First-principles data

Crystal	Space group	System	Method	Remark	Result
transition structure for formation of PtH(CH2CHCH2) and CH2CHCH2SiH2SiH3 via gas-phase ligand exchange of Pt(CH2CHCH2)2 with Si2H6	-	S = 0 pathway, step 2 of 2	ωB97X-D3(BJ)	-	distance between the Si and C atoms that become bonded in the reaction 2.18 Å; Mayer bond order of the Si–C bond formed in the reaction 0.62
4H-SiC	P63mc	C on Si's site next to vanadium (V, which isn't a vacancy) on Si's site, 4H polytype, charge +1, Cs symmetry	RPBE at r2SCAN's lattice	the defect has a further local mode, which wasn't calculated	average distance between the defect C atom and 4 neighboring C atoms 1.657 Å
tetragonal MgF2	-	Bi atom occupying a Mg lattice site	DD-RSH-CAM	-	zero-phonon transition energy for hole capture by the q = 0 defect 10.01 eV; lattice reorganization energy λ (h⁺ capture, initial q = 0) 1.95 eV; average phonon energy for hole capture in charge state 0 54 meV; lower bound on the electron–phonon coupling strength (Huang–Rhys S) for hole capture at defect charge 0 36.2; ΔEb (classical, nonradiative hole capture, q = 0) 8.34 eV; PL peak position for radiative hole capture by the 0 charge state 8.06 eV
intermediate in the gas-phase exchange of ligands between MoO2I2 and TiCl4 to give MoO2ClI and TiCl3I	-	total spin 0, having both the existing and the new bonds	PW6B95-D3(BJ)//ωB97X-D3(BJ)	not checked against measurements	H_rel (298 K, separated reactants as zero) 21.6 kJ mol⁻¹
rutile GeO2	No. 136	Zn atom occupying a Ge lattice site, spin state with total moment 3 μB for defect charge +1 and 2 μB for defect charge 0	HSE06	such barriers missed their lab check, and real ones can be far lower	ΔEb for hole capture, q = 0 (classical, from potential energy curves along the configuration coordinate) 0.13 eV
hydroxylated w-ZnO(0001) with a bridging OH coverage of 5.6 nm⁻²	-	C atom (bonded to 3 H and N; C-N 1.47 Å; one of 2 alike) of intact adsorbed HfCp(NMe2)3, at a coverage of 0.92/nm²	r2SCAN on r2SCAN+rVV10 geometries	the slab has an unscreened polarization field; partly dissociated, with a bond stretched by over 18%; a bond of the surface opens	Bader atomic charge q(C) in the electronic ground state 0.31 e; QTAIM charge of C in the presence of the core hole, including the hole's charge -0.78 e; adsorbate's uptake of Bader electrons in response to core ionisation (overstates the charge transfer) 0.15
adsorbed RhF4 on RhAl(110) (mixed Al/Rh termination, C precoverage 7.9 nm⁻²)	-	cell cross-section 1.01 nm^2	r2SCAN+rVV10//rev-vdW-DF2	the same calculation in rev-vdW-DF2 missed its lab check on clean surfaces; the surface itself rearranges; the layer rearranges into a lower form than its reference; the layer has a lower arrangement that the search missed; may include a further rebuilding of the surface; the layer is metastable	adsorbate binding energy (negative = attractive) -9.59 eV; ΔΔE_ads vs. clean surface (positive = weaker binding) -2.75 eV
β-Ga2O3	No. 12	Fe atom occupying a Ga lattice site, charge -1, spin 2, on the Ga site with 6 O at a mean 2.00 Å, about Cs symmetry	PBEsol on HSE06 geometries	-	net unpaired spin on all iron atoms combined 3.70 electrons; net unpaired spin on all gallium atoms combined -0.05 electrons; net unpaired spin on all oxygen atoms combined 0.36 electrons
dissociation of adsorbed CHCHCH into adsorbed CHCHC and H on Rh(100)	-	-	harmonic transition-state theory on r2SCAN+rVV10//rev-vdW-DF2	the same calculation in rev-vdW-DF2 missed its lab check on barriers	log10(kf/s⁻¹) at 200 °C 5.7; log10(kf/s⁻¹) at 300 °C 7.0; log10(kf/s⁻¹) at 400 °C 7.9; log10 of the reverse reaction rate per site in s⁻¹ at unit coverages and 300 °C 7.0
wurtzite InN	P63mc	Pt on In's site	DD-RSH-CAM	a further charge may be stable; this method missed its lab check	lowest stable charge state 0.00 e
low-cristobalite SiO2(101) carrying 4.9 single (Q³) SiOH groups per 100 Å²	-	reaction O-WF5* + H2Se → O-WF4(SeH)* + HF (co-reactant's ligand exchange; following O-H* + WF6 → O-WF5* + HF; the grafted W is bonded to one O of the surface), slab area 1.63 nm² per cell	HSE06-D3(BJ)//r2SCAN+rVV10 with a ωB97M-V cluster correction	r2SCAN+rVV10 missed its lab check on barriers; a higher saddle may lie on the way	activation energy Ea measured from the adsorbed state 1.16 eV; relative energy of the TS (separated reactants = 0) 0.74 eV; ΔE‡_rev (adsorbed products → TS) 0.50 eV; maximum rise in energy from any state to a later one on the full reaction and desorption profile 1.16 eV
clean (101)-oriented anatase-type TiO2 surface	-	surface Ti atom (bonded to 5 O, and to N of the adsorbate; 0.6 Å below the adsorbate-free surface's top heavy atom; one of 3 alike) beside the adsorbed product of the step Ta(NMe2)5 → Ta(NMe2)4* + NMe2*, at a coverage of 0.86/nm²	PBEsol ΔSCF on r2SCAN+rVV10 geometries	its lab check passed, but had no case like this; the product may have lower forms; less sure, as electrons probably drifted into a level that the hole pulls down; less sure for a transition metal in a compound	titanium 2p3/2 core-electron binding energy shift (ΔCEBE) from the same level in the substrate -0.31 eV
surface decomposition of SiF3I* to SiF3* + I* on the Si termination of Mo5Si3(110)	-	-	optB88-vdW//rev-vdW-DF2	the same calculation in rev-vdW-DF2 missed its lab check	barrier height from the adsorbed reactant to the transition state 0.15 eV; ETS relative to the gas-phase reactant -0.26 eV
a-GaZnO (Ga:Zn = 1:5)	-	O atom (neighbours Ga at 1.86 Å (which has 4 O), Zn at 1.99 Å (4 O), Zn at 1.99 Å (2 O), Zn at 2.14 Å (5 O); 3.02 Å from the defect) at an O vacancy holding one H (charge 0; as H on metal; the missing O was bonded to 2 Ga and 1 Zn; nearest metals Ga at 1.7 Å, Zn at 2.0 Å, Ga at 2.9 Å, Zn at 3.0 Å and Zn at 3.3 Å)	r2SCAN	not checked against measurements; a learned potential made the glass; it may ionize in a larger cell; this form is never the stable one in HSE06	isotropic ¹⁷O hyperfine constant a_iso -68.9 MHz; principal ¹⁷O hyperfine coupling constant of smallest magnitude -62.9 MHz; intermediate-magnitude principal value of the ¹⁷O hyperfine tensor -63.1 MHz; largest-magnitude principal component of the oxygen-17 hyperfine interaction -80.8 MHz
B/P co-doped amorphous silica (3 B and 2 P per 14 Si, Si28B6P4O75 supercell)	-	reaction Si-O + H2S → Si-SH + H-O of one molecule with one Si-O bond, pre-reaction complex at a representative 1.62 Å Si–O bond, attacked Si coordinated by 4 O, leaving O by 2 Si at 136° to that bond	r2SCAN+rVV10	the glass is a bond-switching model	Si–O distance for the scissile bond (attacked to departing atom) 1.62 Å; distance between the attacked Si and the S of the molecule 4.40 Å; distance of the transferred hydrogen atom from the molecule's sulfur atom 1.34 Å; d(O_leaving–H_transferred) 3.19 Å
reaction H2* + I* → HI* + H* on Al-terminated Al3Ta(110) precovered with 6.5 I per nm²	-	cell cross-section 1.4 nm^2	optB88-vdW//rev-vdW-DF2	the same calculation in rev-vdW-DF2 missed its lab check on clean surfaces' barriers; the layer has a lower arrangement that the search missed; the layer rearranges into a higher form than its reference, and a lower one may exist; only an estimate, as no saddle converged	change in transition-state energy from the clean surface, with both energies relative to the gas 0.98 eV
amorphous In-Ga-Zn oxide (In:Ga:Zn = 1:3:6)	-	O atom (bonded to 1 In and 3 Zn; 2.76 Å from the defect) at interstitial H (charge +1; as a hydroxyl; nearest metals Zn at 2.4 Å, Zn at 2.4 Å, Zn at 2.5 Å, In at 2.8 Å and Ga at 2.8 Å)	r2SCAN	such values missed their lab check; a learned potential made the glass; includes a lasting rearrangement of the glass	C_Q(¹⁷O) -2.21 MHz; asymmetry ηQ of the quadrupole coupling tensor 0.51
tetragonal SrTiO3	-	Nb atom occupying a Ti lattice site neighboring a Mg atom occupying a Ti lattice site, q = -1	r2SCAN	-	Bader partial charge q on one oxygen atom lying 0.2 Å from the defect center -1.33 e; mean Bader charge on 2 O atoms at 2.7 Å from the defect centre -1.33 e; mean Bader charge on 4 O atoms at 2.8 Å from the defect centre -1.33 e; mean Bader charge on 2 O atoms at 2.9 Å from the defect centre -1.32 e; Bader partial charge q on one oxygen atom lying 3.9 Å from the defect center -1.32 e; Bader partial charge q on one oxygen atom lying 4.0 Å from the defect center -1.32 e
single F atom on a freestanding 1H-WS2 monolayer with one S vacancy in the top surface	-	-	RPBE-D3(0) on r2SCAN+rVV10 geometries	barely checked against measurements	energy required to remove the atom from its most stable site to the free-atom state 3.71 eV; relative energy at the most stable site, ½ F2 reference -2.74 eV; ΔE vs a pristine-sheet adatom (deepest site) -2.31 eV
a-InGaO (In:Ga = 1:1)	-	O atom (bonded to 2 In and 1 Ga; 2.65 Å from the defect) at an O vacancy holding one H (charge +1; as H on metal; the missing O was bonded to 2 In and 2 Ga; nearest metals Ga at 1.6 Å, In at 2.2 Å, In at 2.3 Å, Ga at 2.6 Å and Ga at 3.6 Å)	r2SCAN	not checked against measurements; a learned potential made the glass; without the cell's charged background, about 0.2 eV higher per unit of positive charge; with the core hole its sign may differ	initial-state O 1s core-level shift (CLS) from the mean O binding energy in the defect-free film -0.18 eV; initial-state contribution to the O 1s binding energy shift, referenced to the same atom with no defect present 0.12 eV
Ni3Si	Pm-3m	Au migration by the interstitial mechanism	PBEsol on r2SCAN geometries	not checked against measurements	Em (3D) 1.68 eV; formation energy of the highest transition state for Au migration, referenced to bulk Au 6.35 eV
gas-phase addition Nb((CH3)3CN)(N(CH3)2)3 + BCl3 → Nb(BCl2NC(CH3)3)(N(CH3)2)3Cl	-	-	transition-state theory with Eckart tunneling on r2SCAN-D4//ωB97X-D3(BJ)	not checked against measurements; overstated, as the saddle lies below the reactants; may be far slower at low pressure	log10 k_HPL at 100 °C (k in cm³/molecule/s) -15.4; log10 k_HPL at 200 °C (k in cm³/molecule/s) -15.5; log10 k_HPL at 300 °C (k in cm³/molecule/s) -15.5; log10 k_HPL at 400 °C (k in cm³/molecule/s) -15.4
Ta4N5	No. 87	Be atom occupying a N lattice site, most favorable crystallographically distinct site	r2SCAN	not checked against measurements	Be impurity formation energy, referenced to bulk Be and N2 3.30 eV
one F atom replacing one O atom in amorphous In-Zn oxide (In:Zn atomic ratio 2:1)	-	threefold O site in the pristine host, with Zn at 1.90 Å and In at 2.05 and 2.08 Å	r2SCAN	a learned potential made the glass; not checked against measurements; one site in one model; includes a lasting rearrangement of the glass	Fermi level, counted upwards from the conduction band minimum, at which the ion takes two electrons and parts into a neutral O vacancy and a distant ion (charge +1) 0.86 eV